Calculated properties

* K2AgBi (Cmcm), -0.75% uniaxial strain along [100]: GLLB-SC mean electron effective mass 0.21 m_e